Calculations on orthorhombic titanium oxybromide (Pmmn) with HSE06 (remark: doubtful: it includes the strain energy of another functional's geometry) yield an enthalpy of formation of -2.25 eV per atom.
With PET-OMat-S (machine-learned potential), we obtain for CeIr2P2 (I4/mmm) an enthalpy of formation of -0.93 eV per atom.